DFT results

According to hybrid DFT (HSE06), S vacancy in BiInS3 (space group P21/m) (site 2e at 0.75 0.25 0.48) (remark: further charges may be stable) has a transition level above valence band (+2/0) of 1.09 eV and a transition level below conduction band (+2/0) of 0.87 eV.

According to DFT (r2SCAN), a neutral Ge vacancy in YGe3 (space group Cmcm) (site 4c at 0 0.81 0.25, Ge-rich) has a formation energy of 1.27 eV.

According to DFT (r2SCAN), the (01-11) surface of Ba2MgH6 (space group P-3m1) (ending in 2 H over H, from the bulk band edges) has an electron affinity of 1.61 eV.

According to DFT (r2SCAN), the orthorhombic magnesium silicon nitride(110) surface (space group Pna2_1) (MgN termination above Mg) has an outer atoms move out from slab middle (N) of 0.11 Å and an outer atoms move out from slab middle (Mg) of 0.13 Å.